{"compound": "Ni3Li2F8", "space_group": "P4_332, no. 212", "method": "r²SCAN", "shear modulus μ [GPa]": 23, "modulus of elasticity in tension [GPa]": 61}
{"compound": "Be4IrV", "space_group": "P6_3mc, no. 186", "method": "r²SCAN", "net spin moment [μ_B/atom]": 0.3}
{"compound": "Nb2DyRb3O8", "space_group": "P-3m1, no. 164", "method": "r²SCAN", "remark": "4f moments left out", "net spin moment [μ_B/atom]": 0.0}
{"compound": "Be2Ge2AsP3", "space_group": "C2", "system": "temperature: 300, carriers: holes, doping: 19", "method": "r²SCAN", "second-best-axis μ_p at room temperature computed with AMSET [cm²/Vs]": 540, "Fröhlich scattering fraction for holes in the impurity-free crystal at room temperature [%]": 85, "polar optical phonon scattering rate of holes in the pure crystal at room temperature [per ps]": 7.0, "hole mobility at p = 10¹⁹ cm⁻³ and 300 K (AMSET) [cm²/Vs]": 137, "AMSET electrical conductivity at room temperature for a hole concentration of 10¹⁹ cm⁻³ [S/cm]": 220, "(S²σ)_max for hole doping along the highest-PF axis (AMSET, T = 300 K) [μW/(cm K²)]": 27.2}
{"compound": "ordered Ba1.5Sr1.5SbN", "space_group": "P6_3/mmc, no. 194", "method": "r2SCAN+rVV10", "net spin moment [μ_B/atom]": 0.0}
{"compound": "ZnTi3O", "space_group": "Pm-3m, no. 221", "method": "r²SCAN", "bulk modulus B [GPa]": 151}
{"compound": "BaPd2Bi", "space_group": "Pmmn", "method": "r²SCAN", "atomic volume [Å³/atom]": 27}
{"compound": "SnZr3O8 (111) surface", "space_group": "P2, no. 3", "method": "GGA-PBEsol", "surface energy γ [J m⁻²]": 1.3}